Computed values

Q: What does HSE03 give for Pt$_{2}$S$_{3}$Se$_{3}$Sn [P3m1, #156]?
A: The calculated E$_{g}$^dir is 1.251 eV.

Q: What does DFT (PBEsol) give for CuAu-ordered GaP$_{0.5}$As$_{0.5}$?
A: The calculated E$_{g}$^dir is 1.044 eV.
In the lab, GaP0.5As0.5 (alloy, F-43m) shows a smallest direct gap of 2.04 eV (polycrystal, 1e+17 carriers per cm³, 300 K, electroreflectance).